Computed values

| crystal | space group | case | functional | density of electronic states g(E) within roughly 0.2 eV on either side of the Fermi level [states/eV per atom] |
|---|---|---|---|---|
| WCu$_5$ (10$\bar{1}$0) | P6$_3$22 | t$_{film}$ = 7.8 Å | GGA-PBE | 0.858 |